Simulation summary

PBEsol on HSE06 geometries run on monoclinic ZrO2 [P21/c], Nb(Zr)–La(Zr), charge +1, spin 1/2, about C1 symmetry, nucleus: Nb with 7 O at 1.87 to 2.30 Å, part of the defect, 4.65 Å from the atom with the most spin (remark: transition-metal guests' couplings missed their lab check; a lower, rearranged state exists) finished: A_iso(⁹³Nb) = -0.45 MHz, anisotropic hyperfine constant b of ⁹³Nb (A∥ = a + 2b) = 0.17 MHz